At the rev-vdW-DF2 level, RhCl(CO)₂* + Zn* → Rh(CO)₂* + ZnCl* on Rh(111) (15.9 Zn/nm² precoverage) (1.01 nm² cell) (remark: the barrier may be too low, as DFT didn't follow the whole path; DFT didn't follow the whole path) shows a breaking Rh-Cl bond distance at the TS of 2.67 Å, a r(Cl···Zn) of the newly forming bond in the transition structure of 3.10 Å, an absolute value of the transition-state imaginary frequency, frozen slab of 24 cm⁻¹ and a Q_ads^TS (Bader, net) of -0.65 e.